DFT results

1. TeP2O6F2 [P-3]: r²SCAN+D3(BJ) (remark: doubtful: two programs disagree under rev-vdW-DF2) harmonic mean of the directional hole effective masses 2.870 m0